PdBaGe3 (space group Fmm2, no. 42)
functional: PBEsol
DOS within ~0.4 eV of EF: 0.341 states/eV per atom
ω_max(Γ) of the simulation cell: 218.6 cm-1

CaMgO2 (space group R-3m, no. 166), -0.8% biaxial strain in the (0001) plane
functional: PBEsol
volume per atom: 11.3 Å³ per atom